| compound | symmetry | case | method | remark | result | experiment |
|---|---|---|---|---|---|---|
| Zn₃Al₂Te₆ | R3, #146 | - | HSE06 hybrid DFT | - | calculated minimum direct band gap 2.54 eV; bandgap calculated with spin–orbit coupling (SOC) 2.25 eV | - |
| Ni₂V₄O₉ | P-1, #2 | - | HSE06 hybrid DFT | - | volume 9.9 Å3/atom | - |
| pyrochlore yttrium dititanate | - | - | HSEsol | - | calculated minimum direct band gap 4.57 eV; bandgap calculated with spin–orbit coupling (SOC) 4.56 eV; ρ 5.13 g cm⁻³; energy relative to competing phases 5 meV atom⁻¹ | density 5030 kg/m³ |
| ErNiIr(103) slab | Imma, #74 | spin-paired calculation | r2SCAN meta-GGA | - | specific surface energy 2.03 J/m2 | - |
| CdGaPS | R3m | (01-15) surface | r2SCAN meta-GGA | may be polar | specific surface energy 0.85 J/m2 | - |
| Hf₅ZrC₆(10-1) slab | C2/m, #12 | - | r2SCAN meta-GGA | - | specific surface energy 1.84 J/m2 | - |
| Lu4Ni2PbGe4 | C2/m | - | r2SCAN meta-GGA | - | ρ 10.39 g cm⁻³; energy relative to competing phases 43 meV atom⁻¹; cohesive energy of the solid 4.82 eV/atom; DOS at the Fermi level 0.37 per eV per atom | - |
| BiZnVO5 | P21/c | - | HSE06 hybrid DFT | - | volume 14.2 Å3/atom | - |
| Bi₂GeTe₄ | R-3m, #166 | - | r2SCAN+rVV10 | - | lowest energy change on exchanging the positions of two dissimilar atoms 0.14 eV | - |
| Y₄CN | Imma, #74 | - | r2SCAN+rVV10 | - | shear modulus G 47 GPa; E-modulus 118 GPa | - |
| Ag₁₆InAl₇B₈O₃₂ | I-4, #82 | - | HSE06 hybrid DFT | - | net spin moment 0.00 μ_B/atom | - |
| HfNb₂Mo | Immm, #71 | - | r2SCAN meta-GGA | - | net spin moment 0.00 μ_B/atom | - |